an O vacancy with added 2 F near the interface of amorphous SiO2 on amorphous InGaZnO4, 2.2 Å into the amorphous InGaZnO4 from interface 1 by HISS (remark: one site in one model; shallow levels aren't counted) → charge state stable throughout the band gap of amorphous InGaZnO4 0.00 e
an O vacancy near the interface of amorphous HfO2 on amorphous InGaZnO4, 1.9 Å into the amorphous HfO2 from interface 1 by TASK (remark: one site in one model; shallow levels aren't counted; includes a wider rearrangement of the stack; a lower structure may be missing) → charge state stable throughout the band gap of amorphous InGaZnO4 2 e
near-interface oxygen vacancy in a-Al2O3/a-InGaZnO4, 0.6 Å from interface 1 in a-Al2O3, coordinated by 3 Al by HISS (remark: one site in one model; shallow levels aren't counted; a lower structure may be missing) → charge state stable throughout the band gap of amorphous InGaZnO4 2 e